Calculated properties

SrLaCu$_2$Ge$_{12}$ [I4/mmm, #139], under biaxial strain of +1% in the (100) plane, other dimensions fixed by r²SCAN -> average DOS within approximately ±0.4 eV of the Fermi level 0.387 states/eV per atom, ΔE vs. the undeformed cell 1.052 meV/atom, average in-plane normal stress (+ tensile, − compressive) 1.139 GPa
B$_2$O$_3$-I, ε_[0001] = -1.5%, uniaxial by MACE-MPA-0 (machine-learned potential) -> ΔE vs. the undeformed cell 0.171 meV/atom, stress along the uniaxial loading direction (positive for tension) -0.364 GPa
Zr$_2$MnZn [P4/mmm, #123], at a pressure of 7.5 GPa by r2SCAN+rVV10 -> average DOS within approximately ±0.2 eV of the Fermi level 0.689 states/eV per atom, mean Fermi velocity ⟨v$_F$⟩ 3.650 10⁵ m/s
Ta$_5$Nb$_4$ [I4/mmm, #139] by r²SCAN -> mean atomic volume 18 Å³/atom
C$_{14}$H$_4$S$_{12}$ [P-1, #2] by SG4 -> computed E$_g$ 1.0 eV
La$_4$PdPt$_3$Si$_4$ [C2, #5], +1% (001) biaxial strain by r²SCAN -> mean atomic volume 22 Å³/atom
C$_2$Cl$_6$Zn [P2$_1$/c, #14], at a pressure of 2 GPa by HSE12 -> computed E$_g$ 5.1 eV
SrMg$_2$Cu$_2$ [I4/mmm, #139] by HSE -> elastic modulus C$_{33}$ 55.35 GPa, elastic modulus C$_{44}$ 20.89 GPa, ν$_H$ 0.391, longitudinal acoustic velocity (polycrystalline average) 3.731 km s⁻¹, polycrystalline transverse sound velocity 1.578 km s⁻¹, Debye temperature from elastic constants 187.1 K
CaIn2Bi [P4/mmm] by GGA-PBEsol -> average DOS within approximately ±0.2 eV of the Fermi level 0.461 states/eV per atom, shear modulus (VRH average) 12.92 GPa, Young's modulus (Voigt–Reuss–Hill average) 35.06 GPa, elastic modulus C$_{11}$ 57.06 GPa, elastic modulus C$_{12}$ 39.79 GPa, elastic modulus C$_{13}$ 30.81 GPa
SrNiSO$_6$ [P312, #149], +1% (0001) biaxial strain by HLE17 -> computed min. direct gap 1.387 eV
TiSiO$_4$ [Cmmm, #65] by LDA -> hole effective mass (harmonic mean over directions) 1.743 mₑ
CaNiF$_6$ [R-3, #148] by SCAN+rVV10 -> effective mass of electrons 4.49 mₑ